Computed values

r2SCAN+rVV10 gives the reaction Sc(py)2* + 3 F* → Sc vacancy + ScF3(py)2(g) (py = pyridine) at a top Sc atom (originally bonded to 6 F) on sixfold-coordinated site on ScF3(100) (1.62 nm² cell) (remark: not checked against measurements; a state may be metastable; includes a rearrangement of the surface; the vacancy's form may be peculiar to r2SCAN+rVV10) a desorption energy of the volatile etch product of 4.61 eV.
ωB97M-V//ωB97X-D3(BJ) predicts that the gas-phase ligand exchange via proton transfer Zn(C2H5)2 + (CH3)3CNH2 → Zn((CH3)3CNH)(C2H5) + C2H6 has a κ_Eckart (highest TS, 100 °C) of 9.4, a κ_Eckart (highest TS, 200 °C) of 3.3, a κ_Eckart (highest TS, 300 °C) of 2.2 and a κ_Eckart (highest TS, 400 °C) of 1.7.
r2SCAN on HSE06 geometries gives Ba on Hf's site next to Nb on Hf's site in monoclinic HfO2 (space group P21/c) (charge 0, spin 1/2, about C1 symmetry, nucleus: Nb with 7 O at 1.82 to 2.28 Å, part of the defect, 4.68 Å from the atom with the most spin) (remark: transition-metal guests' couplings missed their lab check; this charge is never the stable one; in a test radical the isotropic part was over 25% off the all-electron value) an isotropic part of the ⁹³Nb hyperfine tensor of -0.61 MHz and a dipolar ⁹³Nb hyperfine coupling T (A∥ = A_iso + 2T) of 0.20 MHz.
r2SCAN + T-matrix and Boltzmann transport predicts that a Nb_In center in InAs (charge +1, 1 unpaired electron, no free-carrier scattering, 1e20 defects/cm³) (remark: this method missed its lab check on dopants that give free carriers; leaves out scattering by the defect's spin or reorientation; the host's gap nearly or wholly closes in this functional; sensitive to a small gap between the defect's levels) has a lattice thermal conductivity at 300 K with defect scattering from the mass difference only of 23.4 W m-1 K-1.
a collision-limit estimate on PBE0-D3(BJ) gives the gas-phase reaction In(SiH3)Cl2 → In(SiH3)Cl + Cl (remark: not checked against measurements) a log₁₀ of the upper-bound high-pressure-limit rate coefficient in s⁻¹ at 200 °C of -24.3, a log₁₀ of the upper-bound high-pressure-limit rate coefficient in s⁻¹ at 300 °C of -17.1 and a log₁₀ of the upper-bound high-pressure-limit rate coefficient in s⁻¹ at 400 °C of -12.0.
HSE06 ΔSCF on r2SCAN geometries gives the (P_Si–V_Si) defect complex in zircon-type HfSiO4 (charge -3, atom: P with 4 O at 1.53 to 1.54 Å, part of the defect) (remark: such values missed their lab check, which had only other elements) a P 2p binding energy minus that of phosphorus substituting for silicon in charge state +1 of -1.02 eV.
HSE06-D3(BJ)//r2SCAN+rVV10 predicts that the reaction SiHCl3(g) + H* → SiHCl2* + HCl(g) (exchange with a surface group; the molecule's Si atom gives one of its own H atoms to the leaving group, and takes the surface's) at a surface Sn atom next to Ge on hydrogen-covered germanium (001) 2×1 surface (2.56 nm² cell) (remark: not checked against measurements) has a reaction barrier starting from an intermediate, E_act of 1.74 eV, a transition state energy with respect to the isolated reactants of 1.24 eV, a barrier for the back reaction of the adsorbed products of 1.25 eV and a ΔE‡_overall, largest rise from any state to a subsequent one, desorption step included of 1.74 eV.
transition-state theory with Eckart tunneling on PW6B95-D3(BJ)//ωB97X-D3(BJ) predicts that the gas-phase metathesis reaction Ir(C5HF6O2)(CO)2 + Al(CH3)3 ⟶ Ir(CH3)(CO)2 + Al(C5HF6O2)(CH3)2 (hfac: hexafluoroacetylacetonate) (remark: not checked against measurements; overstated, as the saddle lies below the reactants; the pair may be trapped as a complex) has a log10(k_∞/cm³ molecule⁻¹ s⁻¹) at 100 °C of -18.0, a log10(k_∞/cm³ molecule⁻¹ s⁻¹) at 200 °C of -17.5, a log10(k_∞/cm³ molecule⁻¹ s⁻¹) at 300 °C of -17.1 and a log10(k_∞/cm³ molecule⁻¹ s⁻¹) at 400 °C of -16.9.
r2SCAN molecular dynamics predicts that a struck Sb lattice atom in GaSb (space group F-43m) (bonded to 4 Ga, 144-atom cell at 0 K, kicked about 3° off [110], 33° from pointing at a bonded neighbour, on a line that passes 0.2 Å from the Sb atom 4.3 Å ahead, one trajectory after a recoil of 15.7 eV) has a final number of gallium vacancies (V_Ga) of 1, a final number of antimony vacancies (V_Sb) of 0.00, a final count of defect atoms (interstitials + shifted atoms + antisites) of 1, a number of replacement atoms (excluding antisites) of 1 and a final PKA displacement of 0.3 Å.
RPBE//rev-vdW-DF2 gives bond scission in Mo(NH3)P(PF3)4* to give Mo(NH3)P(PF3)3* and PF3* on a β-Mo2N(001) slab terminated by Mo and N atoms an energy barrier for the surface reaction from the adsorbed initial state of 0.77 eV.
DFT (r2SCAN) predicts that an In atom (bonded to 6 O; 2.48 Å from the defect) at an O vacancy holding one H (charge +1; as H on metal; the missing O was bonded to 4 In; nearest metals In at 2.0 Å, In at 2.4 Å, In at 2.5 Å, In at 2.6 Å and In at 3.4 Å) in amorphous In2O3 (remark: not checked against measurements; a learned potential made the glass; without the cell's charged background, about 0.2 eV higher per unit of positive charge; with the core hole its sign may differ) has an initial-state In 1s binding energy relative to the average for indium in the defect-free film of 0.26 eV and a ΔE_B(In 1s, initial state) with respect to the same site in the defect-free cell of 0.47 eV.
DFT (r2SCAN) predicts that a Hf atom (bonded to 5 O at 2.05 to 2.18 Å; 2.1 Å from the defect's centre; 5.4 Å into the monoclinic HfO2(010) from the electrode's outer plane) at an O vacancy (4.4 Å into the monoclinic HfO2(010) from the electrode's outer plane) in a stack of (010)-oriented monoclinic HfO2 between two (001)-oriented TiN electrodes (remark: one small model of the interface; the stack has a lower, rebuilt form) has a Hf Bader charge (ground state) of 2.15 e.
ωB97M-V/SMD//B3LYP-D4 predicts that Ti-O bond breaking by HF2⁻(aq) in TiO2 modeled as a TiF3-OTi(OH)3 cluster (3 further explicit waters, etchant at 1 mol/L, a second alternative to the lowest path found, a path on which the metal first binds the new group) (remark: this method missed its lab check; the metal has fewer neighbors than in many solids, so may react far more easily than its film; the metal may hold too few waters; ωB97M-V's barriers on metals are below measured ones; forms with a further bridge, which can be much lower, were left out) has a Gibbs free energy barrier at 25 °C (largest rise from the reactants or any preceding minimum) of 75.5 kJ/mol.
r2SCAN on HSE06 geometries gives the (Ti_Al–Zr_Al) defect complex in AlN (charge -1, spin 1/2, about Cs symmetry, nucleus: Zr with 5 N at 2.09 to 2.59 Å, part of the defect and with the most spin) (remark: not checked against measurements; the ground state is unsure) a quadrupole interaction constant eQV_zz/h for zirconium-91 of 34.3 MHz.
DD-PBE0 on HSE06 geometries predicts that the (N_O–N_O) defect complex in monoclinic ZrO2 (space group P21/c) (charge +2, spin 1, on the O site with 3 Zr at a mean 2.09 Å and the O site with 3 Zr at a mean 2.09 Å, about C1 symmetry, nucleus: O with 3 Zr at 2.07 to 2.12 Å, 2.67 Å from the atom with the most spin) (remark: the ground state is unsure) has an isotropic hyperfine parameter a for ¹⁷O of -3.95 MHz, an axial component of the ¹⁷O hyperfine tensor, (A∥ − A_iso)/2 of -2.03 MHz, an eQV_zz/h at the ¹⁷O nucleus of -0.90 MHz and a local spin population from Voronoi analysis of 0.023 electrons.
ωB97M-V/C-PCM//B3LYP-D4 predicts that the SiF3-Ge(SiH3)3 + CH3C(O)OOH reaction in water (Si-Ge bond oxidation, cluster model of SiGe) (3 further explicit waters, etchant at 1 mol/L, multistep oxidation) (remark: this method missed its lab check; the change with temperature is unreliable; ωB97M-V's barriers for Ge and SiGe are far above those from measured etch rates) has a base-10 logarithm of the per-bond Eyring rate in s⁻¹ at 80 °C and an etchant concentration of 1 mol L⁻¹ of 1.7.
r2SCAN+rVV10 predicts that a C atom (in C5H7O2; bonded to 3 H and C; one of 2 alike) of reacted acetylacetone (enol) (split into C5H7O2 (on Y) and H (on O)) on bare bixbyite Y2O3(111) (coverage 0.52 per nm²) (remark: other products may be lower) has a smallest bonded C–H distance of 1.09 Å, a largest bonded C–H distance of 1.10 Å, an internuclear distance of the carbon-carbon bond of 1.51 Å and a vertical distance above the highest heavy atom of the adsorbate-free surface of 2.2 Å.
r2SCAN-D4/SMD//B3LYP-D4 gives the aqueous oxidation of the Si-Si bond of SiH3-SiH3 (a cluster model of silicon) by H2O2 with HCl (3 further explicit waters, etchant at 1 mol/L, its parts already together, multistep oxidation) (remark: this method missed its lab check; the change with temperature is unreliable; the vibrations don't confirm a saddle) a log₁₀(k_TST/s⁻¹) per bond (80 °C, [preassociated etchant] = 1 M) of -7.7.
a mean-field microkinetic model on rev-vdW-DF2 (worse than guessing on published processes) predicts that Rh thermal ALD process [RhCl(PF3)2]2/N2H4 on Rh(211) (doses: 10 Pa for 2 s then 100 Pa for 10 s, with 5 s purges) (remark: this model missed its lab check; every site acts as a step edge in the model; unlimited, CVD-like growth from an endless supply of gas, with solid Rh2P favoured) has a net growth per cycle (GPC) of Rh at 400 °C of 19 atoms/nm².
DFT (r2SCAN) gives the (C_Si–Si_C) defect complex in 4H-SiC (4H polytype, charge +1, Cs symmetry, local vibrational mode: the 2nd highest of 5, mostly of atoms other than the defect's C and Si, in a phonon gap) (remark: less sure, as it changed much in a smaller cell) a fractional contribution to the mode kinetic energy from one C neighbor 1.65 Å from the defect's C of 0.43, a fractional contribution to the mode kinetic energy from one C neighbor 1.66 Å from the defect's C of 0.07, a fractional contribution to the mode kinetic energy from one C neighbor 1.67 Å from the defect's C of 0.07 and a fractional contribution of the defect's carbon atom to the kinetic energy of the mode of 0.06.
DFT (r2SCAN) predicts that an O atom (bonded to 1 In and 2 Ga; to 1 In and 1 Ga without the defect; 2.56 Å from the defect) at an O vacancy (charge 0; the missing O was bonded to 4 Ga; nearest metals Ga at 1.5 Å, Ga at 2.0 Å, Ga at 2.3 Å, Ga at 2.4 Å and Ga at 3.3 Å) in amorphous In-Ga oxide (In:Ga = 1:5) (remark: such values missed their lab check; a learned potential made the glass) has a ¹⁷O QCC (C_Q) of 5.85 MHz and an electric field gradient asymmetry parameter of 0.69.
HISS predicts that the (C_Si–C_Si) defect complex in β-Si3N4 (space group P63/m) (net spin 1 μB at charge +1 and 0 μB at charge 0, in a metastable form at charge 0) (remark: the pair isn't bound at some charges; this method missed its lab check) has a (0/+1) donor level above the valence band of 2.03 eV and a (0/+1) donor level below the conduction band of 4.59 eV.
HSE06 on r2SCAN geometries predicts that an O atom (bonded to 3 In and 1 Zn; 3.52 Å from the defect) at interstitial H (charge +1; as a hydroxyl; nearest metals Zn at 2.3 Å, In at 2.5 Å, In at 2.6 Å, In at 2.8 Å and In at 2.9 Å) in amorphous ternary oxide containing indium and zinc in a mole ratio of 1 to 2 (remark: such values missed their lab check; a learned potential made the glass; the sign means little, as η is near 1) has a ¹⁷O QCC (C_Q) of 1.99 MHz.
hybrid DFT (HSE06) predicts that the (Be_Ga–Si_Ga) defect complex in monoclinic Ga2O3 (charge +1, spin 1/2, on the Ga site with 4 O at a mean 1.84 Å and the Ga site with 4 O at a mean 1.84 Å, about Cs symmetry, nucleus: Ga with 6 O at 1.90 to 2.06 Å, 2.06 Å from the atom with the most spin, mean of 2 alike) has a ⁶⁹Ga nuclear quadrupole coupling eQV_zz/h of -18.8 MHz, an asymmetry parameter η of 0.48, a local spin population from Voronoi analysis of -0.007 electrons, a spin-up minus spin-down s occupation in the atom's PAW sphere of -0.003 electrons and an integrated p spin density inside the atomic PAW sphere of -0.006 electrons.
RPBE gives interstitial N at the Si-terminated CoSi2(111)/Si-terminated 3C-SiC(111) coincidence interface (one solute atom per 1.10 nm², matched at 9:13 surface cells, rotated by 13.9°, SiC strained by 1.5% and 1.5%) (remark: the same calculation in r2SCAN missed its lab check; an idealized interface, with no sites tried inside the SiC) a Rice-Wang ΔW_sep per solute, solute retained on the cleaved CoSi2 surface (< 0 embrittling) of 0.41 eV.
HSE06 on r2SCAN+rVV10 geometries predicts that scandium-doped ZrO2 in the polar Pca2_1 phase, Sc on 12.5% of cation sites with compensating V_O on 3.12% of O sites ((111) film at 0% biaxial strain, one quasi-random Zr28Sc4O62 cell, uniform polarization reversal with the polar and spacer layers swapping roles) (remark: not checked against measurements; the polar phase is strongly distorted) has a switching barrier E_b of 27.7 meV per formula unit.
RPBE predicts that diffusion of zirconium in bulk ruthenium (remark: the same calculation in r2SCAN missed its lab check) has an energy of Zr in the substitutional position above its ground-state configuration there of 0.00 eV and an excess energy of the Zr_Ru–V_Ru defect complex over the most favorable Zr state there of 2.27 eV.
hybrid DFT (HSE06) predicts that substitutional Fe on an In site near the amorphous HfO2/amorphous In3GaZn2O8 interface (0.7 Å into the amorphous In3GaZn2O8 from interface 2, at a site bonded to 6 O) (remark: one site in one model; this method missed its lab check) has an isotropic 57Fe hyperfine splitting constant of the atom bearing the most spin density, in the -1 charge state of -25.7 MHz.
HSE06-D3(BJ)//r2SCAN+rVV10 gives the reaction CoCl2(PMe3)2* + 2 H* (on O) → Co vacancy holding 2 H + CoCl2(PMe3)2(g) at a top Co atom (originally bonded to 5 O) on bare CoO(100) (1.42 nm² cell) (remark: not checked against measurements; a structure isn't fully relaxed; another spin state is close in energy) a desorption energy of the volatile etch product of 2.48 eV.
DFT (r2SCAN) predicts that dissolved Pd in MoN (space group Pnma) (rich limits set by the pure elements or spontaneous vacancies, ignoring other compounds) (remark: this method missed its lab check; the perfect host can distort, which makes this less sure; this route is in doubt) has an equilibrium activation energy for diffusion by the Mo vacancy mechanism, relative to its most stable site (Mo-rich limit) of 3.23 eV and a N-rich equilibrium activation enthalpy of diffusion via V_Mo, with its most stable site as the zero of energy of 2.20 eV.
PBE0-D3(BJ)/SMD//B3LYP-D4 gives the reaction of the silicon oxynitride model cluster Si(NH2)3-OSiH3 with H3PO4 and H3O⁺ in water to break the Si–O bond (3 further explicit waters, etchant at 1 mol/L, its parts already together, an alternative to the lowest path found, associative path) (remark: this method missed its lab check; a structure keeps a stray imaginary mode) a Gibbs free energy barrier at 25 °C (largest rise from the reactants or any preceding minimum) of 72.2 kJ/mol.
PBEsol on rescaled r2SCAN geometries predicts that a freestanding nanowire (growth direction [0001], diameter 0.46 nm) of Re (space group P63/mmc) (5 atoms per repeat) (remark: not checked against measurements; the relaxation wasn't fully converged) has a per-atom excess energy E_exc vs. bulk (0 K) of 3.219 eV per atom and an excess energy per unit nominal surface area at 0 K of 4.04 J/m².